{"compound": "Sc-Pd-Cu compound ScPdCu₄", "space_group": "F4̄3m, No. 216", "method": "HSE06", "remark": "doubtful: it includes the strain energy of another functional's geometry", "energy of formation [eV per atom]": -0.36}
{"compound": "CsYbI₃ (cesium ytterbium iodide)", "space_group": "Pnma, No. 62", "system": "(001) slab, 8.3 Å film", "method": "PBEsol", "ionization potential [eV]": 3.61}
{"compound": "Ta-Co-Al compound Ta₂CoAl₃", "space_group": "R3̄m, No. 166", "system": "Ti_Ta, 1 in 8", "method": "vdW-DF3-opt2", "density of states within about 0.4 eV of the Fermi level [states/eV per atom]": 0.810}
{"compound": "MgRh₂Si (magnesium rhodium silicide)", "space_group": "Cmcm, No. 63", "system": "V_Si⁰, 24-atom cell", "method": "r2SCAN", "mean outward shift of the defect site's first shell of neighbours [Å]": -0.018, "largest shift of a host atom [Å]": 0.123}
{"compound": "Mg2GeO4", "space_group": "Pbam", "system": "(110) surface, 8.9 Å film", "method": "HSE06", "mean distance to the nearest neighbour [Å]": 1.901, "distance between the film's outermost nuclei [Å]": 7.585, "shortest distance between two atoms [Å]": 1.800}
{"compound": "ordered W₀.₇₅Mo₀.₂₅S₁.₅Se₀.₅", "space_group": "Imm2, No. 44", "system": "Cl_Se, 1 in 4", "method": "rVV10", "substitution energy [eV]": 0.68}
{"compound": "Ti4MoCo3", "space_group": "P4/mmm", "method": "AM05", "density of states within about 0.4 eV of the Fermi level [states/eV per atom]": 1.036}
{"compound": "ordered Hf₀.₂₅Zr₀.₇₅SSe", "space_group": "P3m1, No. 156", "system": "V_S⁰ (next to 1 Hf and 2 Zr), 36-atom cell, from the pure elements", "method": "rVV10", "defect formation energy [eV]": 3.54}
{"compound": "SrAu4CuGa2", "space_group": "R-3m", "system": "(10-10) surface, 6.3 Å film", "method": "r2SCAN", "work function [eV]": 3.96}
{"compound": "SrThBr₆ (strontium thorium bromide)", "system": "S_Br (next to 2 Th) in a sheet, 1 in 24", "method": "r2SCAN", "substitution energy [eV]": 1.92}
{"compound": "Rb2NaAs", "space_group": "P63/mmc", "method": "r2SCAN", "mean electron mass [electron masses]": 0.14}
{"compound": "Li₂TlAsI₆", "space_group": "R3̄, No. 148", "method": "PBEsol", "bulk modulus [GPa]": 13}
{"compound": "Ti-Ru-Pt-Al compound Ti₂Ru₄PtAl₃", "space_group": "R3m, No. 160", "system": "(112̄0) slab, 6.4 Å film", "method": "r2SCAN+SOC", "work function [eV]": 4.67}
{"compound": "Sc-Ir-Ni compound Sc₄IrNi₂", "space_group": "R3̄m, No. 166", "method": "SevenNet-l3i5 (machine-learned potential)", "volume [Å³ per atom]": 18.4}
{"compound": "Mg₂GeSi₂O₈", "space_group": "C2/m, No. 12", "system": "(001) slab, 22.9 Å film", "method": "PBEsol", "electron affinity [eV]": 4.13}
{"compound": "Y-Pd-Zn compound Y₃Pd₂Zn", "space_group": "P3̄m1, No. 164", "method": "PBEsol", "density of states within about 0.4 eV of the Fermi level [states/eV per atom]": 0.682, "shear modulus (Hill average) [GPa]": 32.73, "Young's modulus (Hill average) [GPa]": 87.40, "elastic constant C11 [GPa]": 133.1, "elastic constant C12 [GPa]": 68.40, "elastic constant C13 [GPa]": 63.89}